Simulation summary

| crystal | symmetry | system | functional | result |
|---|---|---|---|---|
| vanadium aluminum carbide MAX phase | P6_3/mmc | - | r2SCAN+SOC | density of states within about 0.4 eV of the Fermi level 0.526 states/eV per atom |
| L12 Pt3Sn | Pm-3m | Sc substituting for Sn, 1 in 8 | r2SCAN | substitution energy -3.0 eV |
| Mo2Ga2C | P6_3/mmc | Fe at the Mo position (Fe_{Mo}), on 1 of 16 sublattice sites | MACE-MPA-0 (machine-learned potential) | substitution energy 0.6 eV |
| CdIn2Se4 (cadmium indium selenide) | I4_1/amd | Sn at the In position (Sn_{In}), on 1 of 8 sublattice sites | PBEsol | density of states within about 0.4 eV of the Fermi level 0.103 states/eV per atom |
| Sc2ZnGa | - | (110) slab, roughly 9 Å in thickness, outermost Ga sites occupied by In | HSE06 | density of states within about 0.2 eV of the Fermi level 0.601 states/eV per atom |
| MgPt2Zn2Ga2 | R-3m | - | PBEsol | formation energy -0.5 eV per atom |
| ordered TiAuAl0.75In0.25 | Imm2 | - | SG4 | formation energy -0.5 eV per atom |
| Hf3ZrSe5Te3 | Cm | - | rev-vdW-DF2 | formation energy -1.2 eV per atom |